First-principles data

| Formula | Space group | System | Method | Remark | Result |
|---|---|---|---|---|---|
| a-In–Ga–Zn–O with cation ratio In:Ga:Zn = 1:1:4 | - | Zn atom (bonded to 4 O; 3.49 Å from the defect) at interstitial H (charge -1; as a hydroxyl; nearest metals Zn at 2.4 Å, Zn at 2.5 Å, Ga at 2.5 Å, Ga at 2.8 Å and In at 3.2 Å) | LAK on r2SCAN geometries | such values missed their lab check; a learned potential made the glass; it may ionize in a larger cell; metals trap two of the electrons, and in HSE06 such forms are almost never as stable as charge +1; includes a lasting rearrangement of the glass | QCC C_Q for Zn-67 25.9 MHz |
| Br in place of one Al atom 4.0 Å below the Al-terminated Al3Ta(110) surface | - | - | RPBE on rescaled rev-vdW-DF2 geometries | the same calculation in rev-vdW-DF2 missed its lab check on pure metals | Br-for-Al substitutional energy with μ(Br) = E(HBr, gas) − ½E(H₂, gas) and μ(Al) = E(solid Al) per atom 4.48 eV |
| BaZnGe (barium zinc germanide) | No. 194 | r2SCAN-relaxed structure | r2SCAN + spin-orbit coupling | - | ballistic conductance per unit area across the (0001) plane 0.0643 ×10¹⁵ S/m²; ballistic conductance per unit area across the (101̄0) plane 0.120 ×10¹⁵ S/m²; ballistic conductance per unit area across the (112̄0) plane 0.120 ×10¹⁵ S/m²; ballistic conductance per unit area across the (101̄1) plane 0.115 ×10¹⁵ S/m² |
| Al3Sc | Pm-3m | Sc vacancy at the coherent twin boundary on (111), a mirror twin | r2SCAN (VASP) | - | defect relaxation volume away from the fault, in the bulk-like region -5.9 Å3 |
| Mg in bcc Mo at the Σ = 3 symmetric tilt boundary, GB plane (112), rotation axis [11̄0] | - | one solute per 0.73 nm² of boundary area | DFT-PBEsol | the same calculation in r2SCAN missed its lab check | energy change on moving the solute from a substitutional site in bulk Mo to the most stable segregation site 0.02 eV |
| clean Cu(111) | - | surface Cu atom (bonded to 9 Cu, and to C and Al of the adsorbate; 0.3 Å above the adsorbate-free surface's top heavy atom) beside intact adsorbed AlEt3, adsorbate coverage of 1.14 per nm² | r2SCAN+rVV10 | - | lower end of the Cu–Cu bond-length range 2.55 Å; maximum Cu–Cu bond length 2.70 Å; Cu–C(ads) bond length 2.16 Å; Cu–Al(ads) bond length 2.53 Å |
| Bi_6 on single-layer WSe₂ | - | most stable structure located, not reacted with the substrate | r2SCAN+rVV10 | this method missed its lab check | −E_form per atom of the adsorbed cluster, relative to isolated adatoms (positive = stable) 1.80 eV; reaction energy for cluster(N) → cluster(N−1) + isolated adatom, all adsorbed 2.22 eV; energy released per atom on forming the adsorbed cluster from free gas-phase atoms (positive if exothermic) 2.09 eV; ΔE of fission into supported clusters of size 4 and 2 1.40 eV; ΔE of fission into supported clusters of size 3 and 3 2.40 eV |
| the aqueous cleavage of the In-P bond of In(OH)2(H2O)-PH2 (a cluster model of InP) by H2SO4 | - | 3 further explicit waters, etchant at 1 mol/L, its parts already together, a path on which the metal first binds the new group | LC-ωPBE-D3(BJ)/SMD//B3LYP-D4 | this method missed its lab check; the metal has fewer neighbors than in many solids, so may react far more easily than its film; the metal may hold too few waters; ωB97M-V's barriers on metals are below measured ones | Gibbs free energy of activation ΔG‡ at 25 °C for the greatest climb from the reactants or any previously reached minimum 69.5 kJ mol⁻¹; log10 of the per-bond transition state theory rate in s⁻¹ at 25 °C with 1 M preformed etchant complex 0.6 |
| beta-Si3N4 | P63/m | As on Si's site, charge -1, As relaxed off the site, like an interstitial beside a vacancy | PBEsol (partly with r2SCAN force constants) + T-matrix | not checked against measurements; the defect's scattering is probably a little low; a weak resonance can come from the cell's size; this method makes the pure crystal's conductivity far too high | resonant frequency of phonon–defect scattering 4.0 THz |
| O vacancy in a stack of monoclinic HfO₂(010) sandwiched between W(110) electrodes, with an excess of 5.6 O per nm² | - | interface 2, m-HfO₂ side, 9.1 Å from the electrode's surface plane, site bonded to 3 Hf, 9.4×10¹³ /cm² | DFT (r2SCAN) | one site in one model; another charge is nearly as low | defect charge state in electronic equilibrium with the electrode 1 e; number of electrons the electrode gains from the defect, from Bader analysis 0.40; shortest distance across the vacancy, Hf-Hf 3.45 Å |
| bare NiSi(010), in the setting Pnma, whose b is the shortest axis | - | intact adsorbed C2H2, coverage 0.89 per nm² | r2SCAN on r2SCAN+rVV10 geometries | the thin slab distorts; the surface is metastable, as it has a lower form | work function Φ of the adsorbate/substrate system 4.55 eV |
| a-In–Ga–Zn–O with cation ratio In:Ga:Zn = 1:1:2 | - | Ga atom (bonded to 4 O at 1.80 to 1.89 Å), sample 2, generated by quenching, no defect introduced | DFT (r2SCAN) | such values missed their lab check; a learned potential made the glass | C_Q(⁷¹Ga) -14.1 MHz; electric-field-gradient (EFG) asymmetry η 0.23 |
| wurtzite ZnO | P63mc | interstitial N, net spin 2 μB at charge +1 and 1 μB at charge 0 | DFT (r2SCAN) | from an extrapolated curve; such values missed their lab check | Franck–Condon relaxation energy in charge state 0 after a vertical transition from charge state +1 0.94 eV; Huang–Rhys factor S for relaxation in charge state 0 from the geometry of charge state +1 24 |
| amorphous InGaZnO₄ surface with OH at an areal density of 6.9 nm⁻² | - | Ta atom (in C10H31N5Ta; bonded to 5 N, and to O of the surface) of reacted Ta(NMe2)5 (turned into C10H31N5Ta (with H from the slab, on Ga and O)), adsorbate coverage of 0.86 per nm² | r2SCAN ΔSCF on r2SCAN+rVV10 geometries | its lab check passed, but had no case like this; one small patch, and a learned potential made the glass; the surface is metastable, as it has a lower form; its calibration, in a metal, may not carry over; other products may be lower; less sure for a transition metal in a compound | Ta 4f7/2 XPS peak position on a binding-energy scale zeroed at the adsorbate-free surface's vacuum level and calibrated with one measured line 30.04 eV |
| displacement of H₂O from [Y(H₂O)₈]³⁺ by NH₃ to form [Y(NH₃)(H₂O)₇]³⁺ in aqueous solution | - | - | ωB97M-V/SMD//B3LYP-D4 with 12 explicit outer waters | this method missed its lab check; the method's mean absolute error on like measurements is 1.8 log units | decadic logarithm of the complexation constant at 25 °C 2.2; standard Gibbs energy of reaction (Δ_rG°) at 25 °C -12.6 kJ mol⁻¹ |
| a-In–Ga–Zn–O with cation ratio In:Ga:Zn = 3:1:2 | - | O atom (of a hydroxyl; neighbours Ga at 1.92 Å (which has 5 O), Zn at 2.07 Å (4 O), In at 2.52 Å (5 O); H at 0.992 Å; 0.99 Å from the defect) at interstitial H (charge +1; as a hydroxyl; nearest metals Zn at 2.3 Å, Ga at 2.4 Å, Zn at 2.7 Å, In at 2.8 Å and Ga at 2.9 Å), broadened by 1 eV, energy scale aligned to the experimental peak of ZnO | r2SCAN with half a core hole | not checked against measurements; a learned potential made the glass | oxygen K-edge photoabsorption cross section at peak 1 of 2 1.20 Mb; cross section at the 2nd of 2 maxima in the O K-edge NEXAFS 1.28 Mb |